First-principles data

compound, space group, method, remark, B0 [GPa], measured
RuPtNi4Si6, Pmm2, SevenNet-l3i5 (machine-learned potential), doubtful: it relaxed to a cell whose proportions differ from the given one's by over 8%, 197, -
SnTe, "P63/mmc, no. 194", GGA-PBEsol, -, 43, "SnTe (NaCl type, Fm-3m): bulk modulus = 42 GPa (mean cation polyhedral modulus, equals crystal's by symmetry)"
Cu3AsCl3, "Pm, no. 6", GGA-PBEsol, -, 32, -
Hg3Zn2S5, I-4m2, GGA-PBEsol, -, 67, -